optB88-vdW//rev-vdW-DF2 predicts that a CH3 overlayer on the Al/Cu-terminated θ-CuAl2(101) surface (1.41 nm² cell) (remark: not checked against measurements) has an average E_ads at 0.7 adsorbates/nm², negative for exothermic adsorption of -2.18 eV, an average E_ads at 2.8 adsorbates/nm², negative for exothermic adsorption of -2.17 eV, an average E_ads at 4.3 adsorbates/nm², negative for exothermic adsorption of -2.15 eV, an average E_ads at 5.7 adsorbates/nm², negative for exothermic adsorption of -2.09 eV and an average E_ads at 7.1 adsorbates/nm², negative for exothermic adsorption of -2.03 eV.
optB88-vdW//rev-vdW-DF2 predicts that 1,3-CHD/Rh(100) (1.16 nm² cell, chd: 1,3-cyclohexadiene) (remark: not checked against measurements) has an average E_ads at 0.9 adsorbates/nm², negative for exothermic adsorption of -2.59 eV, an average E_ads at 1.7 adsorbates/nm², negative for exothermic adsorption of -2.44 eV and an average E_ads at 3.4 adsorbates/nm², negative for exothermic adsorption of -1.92 eV.